compound, space group, case, functional, remark, result, measured
rh-In2O3, -, "+4.5% shear, axes [1-100] and [11-20]", r2SCAN meta-GGA, -, strain energy per atom 5.756 meV/atom; shear stress 3.164 GPa, -
KNbO4Rb2, "I-42m, tetragonal", -, DFT (PBEsol), without LO-TO splitting, maximum zone-center phonon frequency (no LO-TO splitting) 783 1/cm, -
In4Al3N2P5, R3m, -, r2SCAN meta-GGA, -, volume 20.3 Å^3/atom, -
Kr, "Fm-3m, cubic", 4.5 GPa, DFT-LDA, doubtful, hole effective mass (harmonic mean over directions) 1.094 m0, -
MgPtRuTa, "F-43m, cubic", -, MACE-MPA-0 (machine-learned potential), doubtful: the cell is unstable against strain in DFT, C11 193.1 GPa; C12 205.5 GPa; C44 93.97 GPa, -
AgI5In4, "R-3m, rhombohedral", -, DFT (PBEsol), -, volume 36.2 Å^3/atom, -
paraelectric LiO3Ta, -, "+6.75% shear, axes [0001] and [1-100]", G0W0+BSE, -, refractive index n at 589 nm with electron-hole interaction 2.409, "unstrained LiO3Ta (R3c): refractive index = 2.176 (single crystal, n0)"
H7N3O2Sn2, "P-1, triclinic", -, SevenNet-l3i5+D3(BJ) (machine-learned potential), without LO-TO splitting, maximum zone-center phonon frequency (no LO-TO splitting) 3369 1/cm, -
BaBi2N2, "I4/mmm, tetragonal", -, r2SCAN meta-GGA, -, density 8.610 g cm⁻³; mean nearest-neighbour (NN) spacing 2.637 Å; lattice constant a 4.663 Å; c 10.35 Å; average distance from the Bi site to its 4 nearest neighbors 2.456 Å, -
CsSe2Yb, "P63/mmc, hexagonal", -, HSE06+BSE, -, refractive index n at 589 nm with electron-hole interaction 2.609, -
B6Ta2W, "R-3m, rhombohedral", "+2% uniaxial deformation along [11-20], cell otherwise fixed", vdW-DF-C09, -, electronic density of states near the Fermi level (within about 0.2 eV) 0.376 states/eV per atom, -
SbSrZr, "I4/mmm, tetragonal", -, SevenNet-l3i5 (machine-learned potential), -, Hill-averaged shear modulus G_H 21.32 GPa; E_Hill 54.61 GPa; C11 72.13 GPa; C12 41.21 GPa; C13 26.42 GPa; C33 52.07 GPa, -